First-principles data

magnesium- and tantalum-codoped wurtzite AlN, with 25% and 12.5% of cation sites occupied, respectively, (0001) film at +2% biaxial strain, one quasi-random Al30Mg12Ta6N48 cell, lowest unconstrained path found for polarization reversal in 48 formula units by DFT (LDA) (remark: not checked against measurements) → switching barrier 51.9 meV per formula unit
polar orthorhombic HfO₂ (space group Pca2_1) with 12.5% of the cations replaced by La and 6.25% by W, stress-free, one quasi-random Hf26La4W2O64 cell, uniform polarization reversal with oxygen crossing the cation planes, through Pbcm by DFT (r2SCAN) (remark: not checked against measurements) → switching barrier 175.1 meV per formula unit, energy of the reversed state relative to the start, with the dopants left in place -4.1 meV per formula unit, spontaneous polarization (half the charge switched along c) 76.2 μC/cm²
wurtzite GaN with B on 20.8% of the cation sites, stress-free, one quasi-random Ga38B10N48 cell, lowest unconstrained path found for polarization reversal in 48 formula units by DFT (PBEsol) (remark: not checked against measurements) → switching barrier 111.6 meV per formula unit
wurtzite GaN with 33.3% In on the cation sublattice, (0001) film at 0% biaxial strain, one quasi-random Ga32In16N48 cell, lowest unconstrained path found for polarization reversal in 48 formula units by HSE06 on r²SCAN+rVV10 geometries (remark: not checked against measurements) → switching barrier 101.2 meV per formula unit
wurtzite ZnO with 50% Mg on the cation sublattice, (0001) film at +2% biaxial strain, one quasi-random Zn24Mg24O48 cell, uniform polarization reversal through the layered hexagonal structure by DFT (r2SCAN) (remark: not checked against measurements) → switching barrier 74.8 meV per formula unit, energy of the reversed state relative to the start, with the dopants left in place 0.0 meV per formula unit
wurtzite AlN doped with Sc (25% of all cation sites), with the dopants filling adjacent c-planes in sequence, stress-free, Al36Sc12N48 cell, lowest unconstrained path found for polarization reversal in 48 formula units by DFT (LDA) (remark: not checked against measurements) → switching barrier 69.8 meV per formula unit
aluminum-doped ZrO₂ in the polar Pca2_1 phase, Al on 6.25% of cation sites with compensating V_O on 1.56% of O sites, (111) film at -1% biaxial strain, one quasi-random Zr30Al2O63 cell, uniform polarization reversal with oxygen crossing the cation planes, through Pbcm by DFT (PBEsol) (remark: not checked against measurements; the polar phase is strongly distorted) → switching barrier 120.8 meV per formula unit, energy of the reversed state relative to the start, with the dopants left in place 11.2 meV per formula unit, spontaneous polarization (half the charge switched along c) 72.9 μC/cm²
Te-substituted Pca2₁ ZrO₂, 6.25% of cation sites, stress-free, one quasi-random Zr30Te2O64 cell, lowest unconstrained path found for polarization reversal in 32 formula units by r²SCAN+rVV10 (remark: not checked against measurements) → switching barrier 49.4 meV per formula unit